Computed values

formula & space group & case & method & result \\
\hline
Li3AsSSe3 & Cm & - & DFT (PBEsol) & hole effective mass m$_h$* harmonically averaged over directions 0.968 m_0 \\
Rb$_2$NaMgF$_6$ & #225 & scandium-on-magnesium substitution, 1 out of 4 & WC & N(E) within ~0.4 eV of E$_F$ 1.277 states/eV per atom \\
AgPbI$_3$ & #36 & - & HSE06+D3(BJ) & theoretical band-gap energy 3.13 eV \\
Ti4IrAu & P4/mmm & - & DFT (PBEsol) & bulk modulus K 168 GPa \\